Formula  Symmetry  System  Functional  Result
W3Rh12Te  P-6m2  element: Te  a learned potential, harmonic, on a structure that the potential relaxed and DFT didn't  minimum optical mode frequency at Γ from a machine-learning force field (MLFF, imaginary modes negative) 77 cm^-1; MLIP highest zone-center phonon frequency without the non-analytical correction 257 cm^-1; minimum phonon frequency over cell-doubling q-points with a machine-learned interatomic potential (negative values denote imaginary frequencies) 45 cm^-1; largest imaginary phonon frequency from a machine-learning potential (given as negative, 0 if none) 0 cm^-1; MLIP maximum phonon frequency 257 cm^-1; first moment of the normalised phonon DOS from a machine-learned potential 168 cm^-1
NaTlCl4  I-42m  -  r²SCAN+rVV10  volume per atom 28.0 A^3/atom
Ba3PbCl8  I4/mmm  -  r²SCAN+rVV10  net magnetic moment μ 0.00 μ_B/atom
Sr3GaSb3  C2/m  -  r2SCAN meta-GGA  net magnetic moment μ 0.00 μ_B/atom